Calculated properties

[PBEsol] alpha-CuInSe2: a-axis lattice constant = 5.758 Å, c = 11.59 Å, calculated density = 5.811 g/cm^3, mean nearest-neighbour distance = 2.448 Å, closest atom–atom distance = 2.393 Å [measured: a = 5.789, c = 11.612 Å (chalcopyrite, 298 K), density = 5.74 g/cm³ (chalcopyrite)]
[PBE] LaFeSi (P4/nmm), Co-on-Fe substitution (Co_{Fe}), 1 in every 8 substituted: a-axis lattice constant = 4.075 Å, c = 7.261 Å, average distance from the dopant site to its 4 nearest neighbors = 2.338 Å, ΔV/V (per-atom volumes) = 0.001 %
[LDA] CoNi3Si8 (Pmmm), Cu-on-Ni substitution (Cu_{Ni}) (site 2 of 2), 1 in every 6 substituted: a-axis lattice constant = 3.803 Å, b-axis length = 5.343 Å, c = 7.563 Å, average distance from the dopant site to its 8 nearest neighbors = 2.364 Å, ΔV/V (per-atom volumes) = 1.710 %
[PBEsol] ordered In0.8Al0.2P0.6Sb0.4 (Cm): a-axis lattice constant = 22.33 Å, b-axis length = 4.263 Å, c = 6.002 Å, calculated density = 4.962 g/cm^3, mean nearest-neighbour distance = 2.537 Å, cell angle beta (conventional cell) = 105.4 deg
[PBE] ordered Sn0.2Si0.8C (R3m): a-axis lattice constant = 3.193 Å, c = 39.44 Å
[PBEsol] ZrSiC2 (R3m), As substituting for C (next to 1 Si), under +3.6% of biaxial strain in the (0001) plane (on the ordered crystal's own axes), 1 in 14: a-axis lattice constant = 3.402 Å, c = 16.98 Å, avg. dopant–NN distance = 2.357 Å, ΔV/V (per-atom volumes) = 2.773 %
[r²SCAN+D3(BJ)] epsilon-GaSe, Si-on-Ga substitution (Si_{Ga}) (site 2 of 2), 1 in every 16 substituted: a-axis lattice constant = 3.763 Å, c = 15.92 Å, average distance from the dopant site to its 4 nearest neighbors = 2.367 Å, ΔV/V (per-atom volumes) = -0.416 %
[PBE] HfSc3N4 (Pm-3m): a-axis lattice constant = 4.513 Å